When (−1, −1)%-strained hexagonal BN with atoms B(0,0), B(1,-1), B(2,0), N(-1,-1), N(0,0) and N(1,-1) replaced by C, N(-1,-2) by O and B(0,-1) by Be is calculated with r2SCAN Berry phase and orbital centroids, the linear Stark shift dipole moment is 26.2 D.